Calculated properties

Compound & Method & Remark & Electronic contribution to the reaction energy [eV] & Reaction free energy ΔG(T = 200 °C, pi = 1 bar for each gas) [eV] & Reaction free energy ΔG(T = 300 °C, pi = 1 bar for each gas) [eV] & Reaction free energy ΔG(T = 400 °C, pi = 1 bar for each gas) [eV] \\
\hline
reaction Mo((CH3)3CN)2(N(CH3)2)2(g) + 2 BH3(g) → Mo(s) + 2 BH2N(CH3)2(g) + 8/3 CH3CHCH2(g) + 2 H2(g) + N2(g) & r²SCAN+rVV10//rev-vdW-DF2 & this method missed its lab check, putting depositions too far uphill & -0.60 & -4.28 & -4.96 & -5.64 \\
reaction 1/2 [RhCl3]2(g) → Rh(s) + 3/2 Cl2(g) & r²SCAN+rVV10//rev-vdW-DF2 & this method missed its lab check, putting depositions too far uphill & 1.26 & 0.71 & 0.61 & 0.51 \\
the reaction RuCp2(g) + 25 O3(g) → Ru(s) + 10 CO2(g) + 25 O2(g) + 5 H2O(g) & rev-vdW-DF2 & this method missed its lab check, putting depositions too far uphill & -85.58 & -94.83 & -96.87 & -98.85 \\